r2SCAN gives Pd5InS [P4/mmm, no. 123] a ρ of 10.19 g/cm3, a formation energy ΔEcp relative to the most competing phases of 13 meV atom⁻¹, a crystal binding energy relative to isolated atoms of 4.11 eV/atom and a N(EF) of 0.45 per eV per atom.
r²SCAN+rVV10 gives KWOF5 [Cm, no. 8] a cell volume per atom of 14.7 Å^3/atom.
r²SCAN+rVV10 predicts that Cs2SiTe3 [C2/m, no. 12] has a magnetic moment of 0.00 μB/atom.
r²SCAN+rVV10 predicts that Pb3I2Cl4 [P-3m1, no. 164] has a magnetic moment of 0.00 μB/atom.
r2SCAN gives SrHBr [P4/nmm, no. 129] a magnetic moment of 0.00 μB/atom.
r2SCAN predicts that Na4HfMo4O16 [I41/a] has an εs of 8.3.
r2SCAN predicts that Nd2Zn3P4 [P6_3/mmc, no. 194] (remark: 4f levels left out) has a computed bandgap of 0.00 eV.
Boltzmann equation in PET-MAD, on a structure that the potential relaxed and DFT didn't gives MgZn2P2 [P-3m1, no. 164] (temperature: 300) an average lattice thermal conductivity at room temperature from the Boltzmann transport equation with a machine-learned potential of 3.13 W/mK, a BTE-calculated κ_latt in the direction of easiest heat flow at room temperature (ML interatomic potential) of 3.30 W/mK, a lattice thermal conductivity along the least conductive direction at room temperature (BTE, machine-learned potential) of 2.80 W/mK, a MLIP-based Boltzmann-transport lattice thermal conductivity anisotropy (highest/lowest direction) at room temperature of 1.18, an average lattice thermal conductivity without isotope scattering at room temperature from the Boltzmann transport equation with a machine-learned interatomic potential of 3.18 W/mK and an average phonon linewidth-to-frequency ratio at room temperature from the Boltzmann transport equation with a machine-learned interatomic potential of 4.5 %.